Simulation summary

formula & symmetry & case & functional & result & lab value \\
\hline
rock-salt VC & - & (001) slab, t$_{film}$ = 6.2 Å & LDA & work function 4.58 eV & VC (Fm-3m): work function = 3.85 eV (298 K) \\
trigonal GaAlNAs & P3m1 & neutral gallium on the nitrogen site, vs. pure elements, 36 atoms/cell & PET-OMat-S (machine-learned potential) & defect formation energy 1.83 eV & - \\